Simulation summary

DFT-HSE06 predicts that LaAuO2 [R-3m] has a calculated bandgap energy of 3.82 eV.
GW (G0W0 from r2SCAN) gives SbTeCl [C2/m] (on the lattice of SbSeCl) a calculated bandgap energy of 0.50 eV.
DFT-r2SCAN gives ZrTaSi2 [Pmc21] a calculated bandgap energy of 0.00 eV.
B3LYP gives BaSr3AsSe2I [Pm] a calculated bandgap energy of 1.74 eV.
QSGW gives 2H delafossite YCuO2 (-1% biaxial strain in the (0001) plane) a calculated bandgap energy of 5.22 eV. Measurements on unstrained YCuO2 (phase not stated) find an optical gap of 3.5 eV.
r2SCAN-L predicts that CuSnAsSe [R3m] has a calculated bandgap energy of 0.00 eV.
DFT-HSE06 predicts that MgMnCo2 [P4/mmm] (-0.75% biaxial strain in the (001) plane) (remark: doubtful: it relaxed to a cell whose proportions differ from the given one's by over 8%) has a calculated bandgap energy of 0.00 eV.
SCAN predicts that K2PbBiSb [Ima2] has a calculated bandgap energy of 0.00 eV.
r2SCAN+SOC gives CrNi2Ag [P4/mmm] (at 5 GPa) a calculated bandgap energy of 0.00 eV.
vdW-DF-cx gives La6Cd3In [Pmm2] a calculated bandgap energy of 0.00 eV.
DFT (LDA) predicts that MnCoZn4 [P4/mmm] (-3% uniaxial strain along [100], other dimensions held) has a calculated bandgap energy of 0.00 eV.
DFT-HSE06 predicts that Ga2AlNP2 [I-4m2] (-1.2% biaxial strain in the (001) plane) has a calculated bandgap energy of 1.41 eV.